Computed values

rev-vdW-DF2 run on Ag2CuSn3 [P6_3/mmc] finished: density of states within about 0.4 eV of the Fermi energy = 0.344 states/eV per atom